Simulation summary

| Formula | Space group | System | Functional | Remark | Calculated electronic band gap [eV] |
|---|---|---|---|---|---|
| orthorhombic BaBiCuS<sub>3</sub> | Cmcm | - | B1WC | - | 2.40 |
| monoclinic Fe<sub>2</sub>Mn<sub>2</sub>NiPdPt<sub>2</sub> | C2/m | - | r²SCAN | - | 0.00 |
| HgBiAsSe | R3m | - | HSE06 | - | 0.36 |
| monoclinic ordered MnGaAl<sub>0.5</sub>In<sub>0.5</sub> | Cm | - | BEEF-vdW | - | 0.00 |
| Mg2Sc6O | Fm-3m | - | HSE12s | - | 0.00 |
| orthorhombic FeMnNi<sub>5</sub>Pt | Amm2 | uniaxial [100] strain of +3% | HSE06 | - | 0.00 |
| D019 Ir<sub>3</sub>Mo | - | uniaxial [1-100] strain of +3% | LDA | - | 0.00 |
| cubic ordered NbMnNiAl<sub>0.75</sub>Ga<sub>0.25</sub> | P-43m | - | PBEsol | - | 0.00 |
| triclinic C<sub>5</sub>H<sub>4</sub>N<sub>2</sub>O<sub>3</sub>S<sub>2</sub> | P-1 | pressure: 4 GPa | HSE06+D3 | - | 2.84 |
| tetragonal F<sub>2</sub>FeSn<sub>2</sub>Te<sub>2</sub> | P-4m2 | - | PBEsol | - | 0.00 |
| orthorhombic ordered Ba<sub>0.25</sub>Sr<sub>0.5</sub>Ca<sub>0.25</sub>S | Cmmm | -3% biaxial (001) strain at constant perpendicular cell length | PBEsol+D3 | - | 1.84 |
| Pb4GeS5 | I4 | - | r²SCAN | - | 0.86 |
| triclinic AsF<sub>3</sub>O<sub>4</sub>Pb<sub>3</sub> | P1 | - | HSEsol | - | 4.90 |
| Zr4Ag3Pt5Sn4 | P-43m | - | r²SCAN | - | 0.00 |
| triclinic C<sub>50</sub>H<sub>60</sub>N<sub>4</sub>S<sub>2</sub> | P-1 | pressure: 4 GPa | HSE06+D3(BJ) | doubtful: the cell isn't fully relaxed | 1.23 |
| triclinic Hg<sub>6</sub>Se<sub>5</sub>Te | P1 | - | HSE12s | - | 0.99 |
| Y3ScO6 | R-3 | +3% uniaxial strain along [0001] | HSE06 | - | 6.05 |
| cubic CaCu<sub>4</sub>In | F-43m | - | MS1 | - | 0.00 |
| monoclinic Au<sub>3</sub>Pd<sub>7</sub> | C2/m | - | WC | - | 0.00 |
| tetragonal AlNi<sub>2</sub>Pd | P4/mmm | - | LDA | - | 0.00 |
| trigonal Hf<sub>2</sub>NbS<sub>5</sub>Te | P3m1 | - | PBEsol+DMFT | - | 0.00 |
| orthorhombic ordered YP<sub>0.2</sub>As<sub>0.8</sub> | Immm | - | HSE06 | - | 0.00 |
| orthorhombic Al<sub>6</sub>Ir<sub>5</sub> | Immm | - | LDA | - | 0.00 |
| V4ZrC4 | I4/m | - | PBEsol+DMFT | - | 0.00 |
| Zn7Cu | Fmmm | - | HSE12 | - | 0.00 |
| cubic AlIrSrTi | F-43m | - | B1WC | - | 1.09 |
| Ge4OF6 | R3 | - | HSE06 | - | 4.99 |
| cubic NpS | Fm-3m | - | PBEsol | - | 0.00 |
| monoclinic C<sub>2</sub>F<sub>2</sub>O<sub>4</sub>Xe | C2/m | - | HSE06+D3(BJ) | - | 4.86 |
| K2ScTlCl6 | R3 | R3 order with 30% unlike pairs | HSE06 | - | 5.03 |
| Ta2W3 | I4/mmm | - | HSE06 | - | 0.00 |
| trigonal CdHg<sub>2</sub>Te<sub>3</sub> | P-3m1 | - | HSE06 | - | 0.00 |